First-principles data

Within r2SCAN, a bromine interstitial (Brᵢ) in hexagonal NTa (No. 187) (most stable site, Br takes a site of N and pushes that atom out, Br next to 6 N and 6 Ta, host N displaced off the lattice sites) (remark: rough, from a coarse k-mesh) is found to have a relaxation volume of 24.4 Å³.
An O atom (bonded to 2 In, 1 Ga and 1 Zn; 3.57 Å from the defect) at an O vacancy with one H 2.9 Å away (charge -1; as H on metal; the missing O was bonded to 3 In; the metals nearest to the vacant site are In at 1.9 Å, In at 1.9 Å, In at 2.0 Å, Zn at 2.9 Å and Ga at 3.5 Å) in a-InGaZnO₄ model prepared by cooling at 3 K/ps was studied in r2SCAN (remark: not checked against measurements; a learned potential made the glass; metals trap two of the electrons, and in HSE06 such forms are almost never as stable as charge +1; includes a lasting rearrangement of the glass; without the cell's charged background, about 0.2 eV higher per unit of positive charge; with the core hole its sign may differ), where its initial-state O 1s binding-energy shift (relative to its element's mean in the defect-free film) equals 0.16 eV and its initial-state O 1s binding-energy shift (relative to the same atom without the defect) equals -0.01 eV.
A Zn atom (bonded to 4 O; 3.54 Å from the defect) at an O vacancy with one H 3.8 Å away (charge -1; as H on metal; the missing O was bonded to 1 Ga and 2 Zn; the metals nearest to the vacant site are In at 1.6 Å, In at 1.8 Å, Zn at 1.9 Å, Zn at 3.5 Å and In at 3.6 Å) in amorphous In-Ga-Zn oxide (In:Ga:Zn = 5:1:3) was studied in LAK on r²SCAN geometries (remark: such values missed their lab check; a learned potential made the glass; it may ionize in a larger cell; metals trap two of the electrons, and in HSE06 such forms are almost never as stable as charge +1), where its quadrupole coupling C_Q of ⁶⁷Zn equals 28.4 MHz.
Within r2SCAN, Si on W's site in amorphous Ni55W45 (mean over sites) (remark: not checked against measurements; a learned potential made the glass; only 1 site gave a value) is found to have a substitution energy (against bulk Si and bulk W) of -0.79 eV.